Pd-Ag compound Pd<sub>4</sub>Ag<sub>3</sub> (I4/mmm) by r²SCAN → formation energy -0.06 eV per atom
MgScNS (P4/mmm) by GGA-PBEsol (remark: doubtful: the k-mesh, or the interpolation on it, may be too coarse) → mean electronic relative permittivity 10.13
Ga<sub>3</sub>AlNSb<sub>3</sub> (Pm) by HSE → density of states within about 0.4 eV of the Fermi level 0.109 states/eV per atom
cesium copper antimonide Cs<sub>5</sub>CuSb<sub>2</sub> (R-3m) by r²SCAN → volume 44.7 Å³ per atom